Computed values

1. CuIr2La2 (space group C2/c): DFT (r2SCAN) mean Bader basin volume (La) 21.3 Å³, mean Bader basin volume (Ir) 24.1 Å³, mean Bader basin volume (Cu) 17.0 Å³
2. HfNbMo2 (space group P4/mmm): DFT (r2SCAN) mean Bader basin volume (Hf) 14.7 Å³, mean Bader basin volume (Nb) 15.2 Å³, mean Bader basin volume (Mo) 19.8 Å³
3. CeLi2Rb2Te4 (space group C2/m): r²SCAN+rVV10 shifted to the HSE06 gap refractive index at 589 nm (along b) 3.01, refractive index at 589 nm (along c) 2.90, refractive index at 589 nm (perpendicular to the bc plane) 3.55
4. K2Fe2NpO6 (space group Cm): r²SCAN+U volume 15 Å³/atom